Calculated properties

crystal, symmetry, system, method, remark, result
amorphous In-Ga-Zn oxide (In:Ga:Zn = 1:2:1), -, "Ga atom (bonded to 5 O; 3.89 Å from the defect) at interstitial H (charge -1; as H on metal; nearest metals Ga at 1.7 Å, In at 2.1 Å, Zn at 3.5 Å, Ga at 3.6 Å and Ga at 3.8 Å)", HSE06 on r2SCAN geometries, "such values missed their lab check; a learned potential made the glass; usually not the lowest form at this charge; includes a lasting rearrangement of the glass; the sign means little, as η is near 1", nuclear quadrupole coupling constant C_Q of ⁷¹Ga -9.8 MHz
Si3Ge (P-4m2) with O on 2.08% of the Si sites (7.5×10²⁰ cm⁻³), -, "ordered alloy, periodic array of neutral dopants, site beside 2 Si and 2 Ge, at the undoped r2SCAN lattice, site symmetry mm2, no spin-orbit coupling", TASK on r2SCAN geometries, not checked against measurements, "energy of the electron valley a fraction 0.33 from Γ toward Z, referenced to the CBM, undoped host 0.254 eV"
a single Ni adatom at a close-packed step of Rh(100), -, -, transition-state theory on r2SCAN+rVV10 with PBEsol's prefactor, this method missed its lab check on barriers; the program warned about an electronic state; the slab's magnetism may be an artefact, hop frequency per pathway for crossing the descending step at 25 °C 4.5e-08 s⁻¹; hop frequency per pathway for crossing the descending step at 100 °C 0.00045 s⁻¹; hop frequency per pathway for crossing the descending step at 250 °C 17 s⁻¹; hop frequency per pathway for crossing the descending step at 400 °C 5600 s⁻¹
HZO (HfZrO₄), Pc, "Si-W pair (Si_{Hf}–W_{Hf}), polar orthorhombic phase, Hf and Zr in alternate (001) planes, charge -1, spin 3/2, about C1 symmetry, nucleus: Si with 4 O at 1.65 to 1.68 Å, part of the defect, 3.91 Å from the atom with the most spin", DD-PBE0 on HSE06 geometries, the isotropic part lacks core polarization, isotropic ²⁹Si hyperfine parameter A_iso -0.48 MHz; axial spin-dipolar term b of the ²⁹Si A-tensor (A∥ = a_iso + 2b) -0.23 MHz
gas-phase silylation Ir(cod)Cp + SiH4 → Ir(SiH3)(cod) + CpH, -, "cod: 1,5-cyclooctadiene", ωB97X-D3(BJ), -, "molar entropy of the transition structure for elementary step 1 of 2 on the singlet PES relative to the separated reactants (298 K, 1 bar) -151.5 J/(mol K); zero-point correction to the barrier measured from the separated reactants for step 1 of 2 on the singlet pathway 4.9 kJ mol⁻¹"
(0001) surface of β-Si₃N₄ terminated by OH (6.0 nm⁻²) and NH (6.0 nm⁻²), -, "etch step (*N)2(*NH)SiF + HF(g) + HF(g) → (*N)2SiF2···*NH2 + HF(g) (HF adding across the Si-N back bond (to *NH), with a second HF as the proton's relay), simulation box with 1.50 nm² in-plane area", transition-state theory on RPBE//r2SCAN+rVV10, "r2SCAN+rVV10 missed its lab check on barriers; a higher saddle may lie on the way; the products lie above the transition state; the surface is metastable, as it has a lower form", "log10 k (k in s⁻¹, reaction from the adsorbed state, 25 °C) -5.5; log10 k (k in s⁻¹, reaction from the adsorbed state, 250 °C) 1.9; log10 k (k in s⁻¹, reaction from the adsorbed state, 600 °C) 5.8"
V_OH defect (one H inside an O vacancy) in a-In-Ga-Mg-O with In:Ga:Mg = 1:1:1, -, "Ga–H–Ga bridge in charge state 0, bonds of 1.60 and 2.16 Å, min. H···O separation 2.53 Å", r2SCAN, a learned potential made the glass, Bader charge of H -0.47 e
"MFM capacitor at V = 0 (film: Pca21 Hf₀.₅Zr₀.₅O₂ (001), both electrodes: TiN (111) with Ti termination)", -, "ordered alloy, 8 cation layers thick, TiN (NaCl structure) strained to the film's in-plane lattice, single-domain state, abrupt interfaces, polarization zero at cubic fluorite", PBEsol on r2SCAN+rVV10 geometries, not checked against measurements; the film became distorted at an interface, out-of-plane internal field E_int in the film (positive if parallel to the polarization) -2.7 MV/cm
Si₂Cl₆ adsorbed on bare hexagonal La₂O₃(0001), -, "coverage 0.83 × 10¹⁴ cm⁻², molecular state", ωB97M-V//r2SCAN+rVV10, "not checked against measurements; at best metastable, as a reacted form is lower in r2SCAN+rVV10", "adsorption energy, negative when adsorption is favourable -2.19 eV"
vanadium aluminum carbide (V₂AlC), P6₃/mmc, interstitial Mo (Moᵢ) diffusion, PBEsol on r2SCAN geometries, not checked against measurements, "migration barrier within the (001) plane 0.79 eV; upper bound on the barrier to 3D long-range migration, E_m 5.53 eV; solution energy at the highest saddle point, relative to bulk Mo 5.32 eV"
bilayer of a-Al₂O₃ on top of a-InGaZnO₄, -, "O atom (bonded to 1 Ga at 1.99 Å, 2 Zn at 2.03 to 2.04 Å and 1 Sn at 2.17 Å; bonded to the added Sn; 2.4 Å into the amorphous InGaZnO4 from the interface) at Sn on Ga's site with added H (charge +2; 2.0 Å into the amorphous InGaZnO4 from the interface) in a stack", HSE06 ΔSCF, atoms' shifts narrowly missed their lab check; one small model of the interface; includes a wider rearrangement of the stack, XPS binding-energy shift of O 1s from the same atom's defect-free value 0.78 eV
bare Cu(100), -, "ordered monolayer of the sulfonic acid C10H5F17O3S (R-SO3H → RSO3* + ½ H2, R = 1H,1H,2H,2H-perfluorodecyl), 2.25 molecules per nm², 1 per cell", optB88-vdW on rev-vdW-DF2 geometries, not checked against measurements, grafting energy per molecule from the vapour onto the ungrafted surface (favourable when negative) -2.31 eV
gaseous Mn(C11H12N)(CO)3, -, corresponding to the crystal of space group P1̄ with a primitive cell of 2 formula units, rev-vdW-DF2, -, dipole moment 5.29 D; lowest vibrational frequency in the harmonic approximation 25 1/cm; mean Mn–C bond distance 2.033 Å
wurtzite zinc oxide, -, "Cu-Sn pair (Cu_{Zn}–Sn_{Zn}), ground-state configuration in each charge state", HSEsol, its two charges lie on unlike sites or axes; not checked against measurements, "(1+/2+) charge transition level above the VBM 1.67 eV; dε(+2/+1)/dP, referenced to the VBM -2 meV/GPa; pressure dependence of the (+2/+1) level depth below E_C, d(E_C − E_T)/dP 17 meV/GPa"
gas-phase ion-pair formation e⁻ + AsMe2(NEtMe) → AsMe2⁻ + NEtMe⁺ (rearranged) + e⁻, -, -, B2GP-PLYP-D3(BJ)//ωB97X-D3(BJ), not checked against measurements, thermochemical threshold at 0 K 6.98 eV
clean GaN(101̄0) surface, -, "ordered monolayer of the sulfonic acid C12H26O3S (R-SO3H → RSO3* + H*, R = dodecyl, H* on a surface anion), surface density 2.43 molecules per nm², 2 in each cell", optB88-vdW on rev-vdW-DF2 geometries, not checked against measurements, grafting energy per molecule from the vapour onto the ungrafted surface (favourable when negative) -5.15 eV
"hydroxylated monoclinic HfO₂(1̄11) with 2.3 terminal OH, 2.3 bridging OH and 2.3 H₂O per nm²", -, "etch step *Hf + *OH + HF(g) + NH3(g) → *Hf-F + H2O(g) + NH3(g) (HF turning OH into H2O, with NH3 as the proton's relay), periodic surface cell, 1.31 nm² in area", HSE06-D3(BJ)//r2SCAN+rVV10, not checked against measurements; a higher saddle may lie on the way; the saddle covers only a later part of the step, "activation energy E_a, referenced to the adsorbed state 0.13 eV"
activated complex in the gas-phase protolytic reaction between ReF₆ and HI that yields ReF₅I and HF, -, on the doublet potential energy surface, ωB97X-D3(BJ), -, imaginary frequency magnitude 972 1/cm; Hirshfeld fragment charge (first reactant) -0.23 e; net spin population on the first reactant fragment 1.02
non-crystalline In-Ga oxide of metal composition In:Ga = 1:1, -, "O atom (bonded to 2 In and 1 Ga; 2.55 Å from the defect) at an O vacancy (charge +2; the missing O was bonded to 1 In and 2 Ga; nearest metals In at 2.2 Å, Ga at 2.4 Å, Ga at 2.8 Å, In at 2.9 Å and In at 3.4 Å)", r2SCAN, "not checked against measurements; a learned potential made the glass; includes a lasting rearrangement of the glass; without the cell's charged background, about 0.2 eV higher per unit of positive charge; with the core hole its sign may differ", initial-state O 1s core-level shift (CLS) from the mean O binding energy in the defect-free film 0.01 eV; initial-state O 1s core-level binding energy shift relative to the same atom in the defect-free structure 0.28 eV
(101)-oriented α-cristobalite SiO₂ with a single-silanol surface concentration of 4.9 × 10¹⁴ cm⁻², -, "In atom (in CH5InN; bonded to N and C, and to 2 O of the surface) of the adsorbed product of the step O-InMe2* + NH3 → O-InMe(NH2)* + CH4 (earlier: InMe3 binds at O-H and loses Me as CH4), at a coverage of 0.61/nm²", PBEsol ΔSCF on r2SCAN+rVV10 geometries, not checked against measurements; the product may have lower forms, ΔCEBE(In 3d5/2) relative to In bonded to 3 C in gas-phase InMe3 0.58 eV
non-crystalline Ga-Zn oxide of metal composition Ga:Zn = 1:1, -, "Ga atom (bonded to 4 O; 3.32 Å from the defect) at an O vacancy (charge +2; the missing O was bonded to 2 Ga and 1 Zn; nearest metals Zn at 1.6 Å, Ga at 2.2 Å, Ga at 2.6 Å, Zn at 3.2 Å and Ga at 3.3 Å)", LAK on r2SCAN geometries, such values missed their lab check; a learned potential made the glass; includes a lasting rearrangement of the glass, nuclear quadrupole coupling constant C_Q of ⁷¹Ga -15.0 MHz
"Mo(110) covered by a half-monolayer O adlayer in threefold hollows, (2×1) periodicity", -, "one impact of a neutral 25 eV Xe atom, incident along the normal, on a line that passes 0.97 Å from Mo 0.1 Å below the top and 1.70 Å from Mo at the top, slab at 0 K", r2SCAN molecular dynamics, "one trajectory, not a mean", kinetic energy of the remaining atoms at the end of the simulation (619 fs) 4.43 eV; final ΔE_pot (t = 619 fs) 5.01 eV; energy dissipated by the damping representing the surrounding solid by the end of the 619 fs run 13.54 eV
"Pt(111) surface, no adsorbates or surface termination groups", -, "reaction CoCp(CO)2 → Co(C5H5)(CO)* + CO* (dissociative adsorption), slab model with a 1.07 nm² lateral cell", rev-vdW-DF2//r2SCAN+rVV10, not checked against measurements; a structure isn't fully relaxed; its electronic state is in doubt, E_rxn (product vs. separated reactants) -2.86 eV
amorphous HfO₂ film on a monolayer of WS₂, -, O atom (bonded to 3 Hf at 2.04 to 2.23 Å; 4.4 Å from the defect's centre; 6.6 Å into the amorphous HfO2 from the interface) at an O vacancy (charge +2; 5.2 Å into the amorphous HfO2 from the interface) in a stack, HSE06 ΔSCF on HSE06+D3(BJ) geometries, atoms' shifts narrowly missed their lab check; one small model of the interface; includes a wider rearrangement of the stack, O 1s core-level shift with respect to the mean binding energy in the interior of a-HfO₂ without the defect 0.34 eV